DFT results

fluorinated ZnO(10-10) surface of wurtzite, 11.9 F per nm², Cl atom (bonded to Si, and to Zn of the surface) of intact adsorbed SiMe3Cl, θ = 0.75 nm⁻²; HSE06 ΔSCF on r2SCAN+rVV10 geometries (remark: its lab check passed, but had no case like this; the surface is metastable, as it has a lower form; at best metastable, as a reacted form is lower; a bond of the surface opens); BE(Cl 2p3/2) relative to E_vac of the surface prior to adsorption (single-line experimental calibration): 206.79 eV
pristine (001) facet of m-HfO2, Cl atom (bonded to Ta, and to Hf of the surface; Cl-Ta 2.41 Å, Cl-surface Hf 2.79 Å) of intact adsorbed TaCl5, θ = 0.95 nm⁻²; r2SCAN ΔSCF on r2SCAN+rVV10 geometries (remark: its lab check passed, but had no case like this; the surface is metastable, as it has a lower form; at best metastable, as a reacted form is lower); BE(Cl 2p3/2) relative to E_vac of the surface prior to adsorption (single-line experimental calibration): 205.24 eV
α-cristobalite SiO2(101) surface with 4.9 single silanol groups per nm², Cl atom (in Cl3HSW; bonded to W; accepting 2 H bonds from O; one of 3 alike) of the adsorbed product of the step O-WCl4* + H2S → O-WCl3(SH)* + HCl (earlier: WCl5 binds at O-H and loses Cl as HCl), θ = 0.61 nm⁻²; PBEsol ΔSCF on r2SCAN+rVV10 geometries (remark: its lab check passed, but had no case like this; the product may have lower forms); BE(Cl 2p3/2) relative to E_vac of the surface prior to adsorption (single-line experimental calibration): 205.18 eV
bare (0001)-oriented cobalt surface, Cl atom (in Cl3OW; bonded to W, and to Co of the surface) of reacted WOCl4 (split into Cl3OW (on Co) and Cl (on Co)), θ = 1.19 nm⁻²; r2SCAN ΔSCF on r2SCAN+rVV10 geometries (remark: its lab check passed, but had no case like this; other products may be lower); EB(Cl 2p3/2) (EF = 0, calibrated to one experimental line): 198.73 eV